r2SCAN meta-GGA predicts that cobalt incorporated on the aluminum sublattice (Co_Al) in AlSb (charge -1, 3 unpaired electrons) has a displacement of Co from the lattice site of 0.01 Å.